formula; symmetry; case; method; γ_surf [J/m2]
Y2Pd2Al; P4/mbm; (100) surface, 11.1 Å film; SevenNet-0 (machine-learned potential); 1.00